{"formula": "Sr2IrPtGa4", "sg": "Amm2", "case": "+1.5% biaxial strain in the (001) plane", "xc": "DFT-r2SCAN", "density of electronic states g(E) within roughly 0.2 eV on either side of the Fermi level [states/eV per atom]": 0.400, "total energy per atom referenced to zero strain [meV per atom]": 4.471, "direction-averaged in-plane stress σip (positive for tension) [GPa]": 2.408}